DFT results

Tl$_{2}$PdFBr$_{3}$ in Amm2, S incorporated on the Br sublattice (site 1 of 2), substitution level 1/12 by DFT-LDA (remark: doubtful: it includes the strain energy of another functional's geometry) -> ΔE$_{sub}$ 1.56 eV
(100) MnCr$_{2}$TaO$_{8}$ surface in Cmmm, 9.5 Å slab by HSE06 hybrid DFT (remark: not the ground state; doubtful: it includes the strain energy of another functional's geometry) -> surface energy 0.87 J m-2
NiPtAg$_{4}$Cu$_{10}$ in Pm by SevenNet-l3i5 (machine-learned potential) -> G$_{Hill}$ 34.95 GPa, Young's modulus E in the Hill approximation 96.65 GPa, largest normal-mode wavenumber at the simulation cell's Brillouin-zone center 262.4 cm⁻¹, enthalpy of mixing ΔH$_{mix}$ from the R3m end members NiAg$_{2}$Cu$_{5}$ and PtAg$_{2}$Cu$_{5}$ -10.43 meV per atom, Poisson's ratio (Voigt–Reuss–Hill average) 0.383, v$_{L}$ (polycrystal) 4.291 km/s
CsCdBrCl2 in P4/mmm by LAK -> atomic volume 31.5 Å³/atom